Computed values

With SOGGA, we obtain for Ge substituting for Sb (site 2 of 5) in Ga2Al4AsSb5 [C2] (1 in 15) (remark: doubtful: it includes the strain energy of another functional's geometry) a ΔE_sub of 0.7 eV. With PBEsol, we obtain for Re substituting for Cu (site 1 of 2) in kesterite Cu2ZnGeS4 [I-4] (1 in 10) a ΔE_sub of 3.5 eV. With PBEsol, we obtain for a Mn-for-Cu substitution in double perovskite Sr2IrCuO6 (sublattice concentration 1/5) (remark: not the ground state) a ΔE_sub of -3.2 eV. Calculations on a C-for-N substitution in ditungsten nitride [P6_3/mmc] (sublattice concentration 1/8) with r2SCAN yield a ΔE_sub of 0.8 eV. Calculations on a Br-for-S substitution (site 2 of 7) in Ta3WS7Se [Cm] (sublattice concentration 1/21) with r2SCAN (remark: doubtful: it includes the strain energy of another functional's geometry) yield a ΔE_sub of -0.1 eV. With LDA, we obtain for a Cl-for-Te substitution (site 2 of 2) in scandium monotelluride [P6_3/mmc] (sublattice concentration 1/16) a ΔE_sub of 0.4 eV. Calculations on an Au-for-Pd substitution in TiPdNi4 [F-43m] (sublattice concentration 1/4) with MACE-MPA-0 (machine-learned potential) yield a ΔE_sub of 0.2 eV. Calculations on a Sr-for-Mg substitution in MgW2O6 [Pmn2_1] (sublattice concentration 1/4) with OFR2 (remark: doubtful: it includes the strain energy of another functional's geometry) yield a ΔE_sub of -1.4 eV. With r2SCAN, we obtain for Hf substituting for Y in Y2Al3Si2 [C2/m] (1 in 8) a ΔE_sub of 0.7 eV. Calculations on a Ga-for-N substitution in pyrite-type platinum dinitride (sublattice concentration 1/16) with PET-OMat-S (machine-learned potential) yield a ΔE_sub of 3.2 eV. With r2SCAN, we obtain for a Pb-for-In substitution in indium gallium zinc oxide [R3m] (sublattice concentration 1/4) a ΔE_sub of 2.8 eV. With HSE06+D3(BJ), we obtain for a P-for-Se substitution (site 1 of 3) in TaW3S2Se6 [P-6m2] (sublattice concentration 1/18) a ΔE_sub of 1.6 eV. Calculations on a Br-for-I substitution (site 2 of 2) in a sheet of Bi2SSeI2 (sublattice concentration 1/12) with r2SCAN yield a ΔE_sub of -0.3 eV. With HSE06, we obtain for Bi substituting for Y (12-fold site) in Y8Te [P-62m] (1 in 24) a ΔE_sub of -0.6 eV. Calculations on an O-for-N substitution (3-fold site) in SrN6 [Fddd] (sublattice concentration 1/36) with HSE06 (remark: doubtful: the cell isn't fully relaxed) yield a ΔE_sub of -0.6 eV. Calculations on a Ga-for-Ge substitution in Ti2MoGe2Si4 [C222] (sublattice concentration 1/8) with r2SCAN yield a ΔE_sub of -0.1 eV. Calculations on a Sb-for-Sn substitution in CuSn2 [Fm-3m] (sublattice concentration 1/16) with HSE06 (remark: doubtful) yield a ΔE_sub of 0.0 eV. Calculations on a Ba-for-La substitution in LaPd5P [P4/mmm] (sublattice concentration 1/4) with r2SCAN+SOC yield a ΔE_sub of 1.9 eV. With r2SCAN, we obtain for a Te-for-Se substitution (site 1 of 2) in Cd4SSe3 [Pmn2_1] (sublattice concentration 1/12) a ΔE_sub of 0.5 eV. Calculations on a Mg-for-In substitution in Pd2InSb [P-6m2] (sublattice concentration 1/8) with N12 (remark: doubtful) yield a ΔE_sub of 0.1 eV. Calculations on Tl substituting for In (9-fold site) in La3NiIn5 [P31m] (1 in 15) with r2SCAN yield a ΔE_sub of 0.2 eV. With r2SCAN+D4, we obtain for Li substituting for Zn (site 2 of 3) in Sr2Zn4InAl3 [C222] (1 in 12) (remark: doubtful) a ΔE_sub of 0.5 eV. With SCAN+rVV10, we obtain for S substituting for Se in Al2GeSe [I-42d] (1 in 10) (remark: doubtful: it includes the strain energy of another functional's geometry) a ΔE_sub of -0.4 eV. With PBEsol, we obtain for a Mo-for-Rh substitution in L12 TaRh3 (sublattice concentration 1/24) a ΔE_sub of 1.2 eV. Calculations on a Mn-for-vanadium substitution in tetragonal scheelite bismuth vanadium tetraoxide (sublattice concentration 1/4) with LDA (remark: doubtful: it includes the strain energy of another functional's geometry) yield a ΔE_sub of 3.6 eV. Calculations on Au substituting for Ni (next to 2 Co, 3 Ni and 6 Si) in Co3Ni3Si4 [Pmm2] (1 in 12) with LDA (remark: doubtful: it includes the strain energy of another functional's geometry) yield a ΔE_sub of 1.0 eV. With SevenNet-l3i5 (machine-learned potential), we obtain for an In-for-Al substitution (site 1 of 4) in AgAl7 [R-3m] (sublattice concentration 1/28) a ΔE_sub of 0.4 eV. Calculations on a Nb-for-Ni substitution in hexagonal perovskite barium nickel trioxide (sublattice concentration 1/6) with r2SCAN+rVV10 yield a ΔE_sub of -5.4 eV. Calculations on Fe substituting for Mn in Mn [Fm-3m] (1 in 27) with r2SCAN yield a ΔE_sub of 0.7 eV. Calculations on a Nb-for-vanadium substitution in Ta2V3Co [R-3m] (sublattice concentration 1/12) with PBEsol yield a ΔE_sub of 0.7 eV. With PBEsol, we obtain for a Sn-for-Al substitution in Sc3RhAl3Si2 [P-62m] (sublattice concentration 1/9) a ΔE_sub of 0.8 eV. With PBEsol, we obtain for a Ru-for-Rh substitution in Hf3RhCu2Al3 [P31m] (sublattice concentration 1/6) a ΔE_sub of 1.0 eV.